Q: What does DFT (r2SCAN) give for IrLaSr$_{2}$Ba in P4/mmm?
A: The cell volume per atom is 42.4 Å^3/atom.

Task: estimate the hybrid DFT (HSE06) result for CsAtF$_{2}$ in R$\bar{3}$m.
Answer: theoretical direct gap E$_{g}$^dir 3.27 eV, theoretical E$_{g}$ (with SOC) 2.62 eV and theoretical min. direct gap (incl. SOC) 2.64 eV

Q: What does r²SCAN shifted to the HSE06 gap give for ZnCaRb$_{2}$F$_{6}$ in Fm$\bar{3}$m?
A: The n(0) is 1.47, the electronic dielectric constant is 2.15, the index of refraction n for 589 nm light is 1.47, the reciprocal dispersive power is 110, the photon energy at which the direct absorption coefficient reaches 1 μm⁻¹ is 8.95 eV and the theoretical offset of the absorption onset above the band gap is 0.95 eV.

Task: estimate the r²SCAN+U+rVV10 result for CrTl$_{2}$NaBr$_{6}$ in P2$_{1}$/c.
Answer: E$_{form}$ -1.13 eV per atom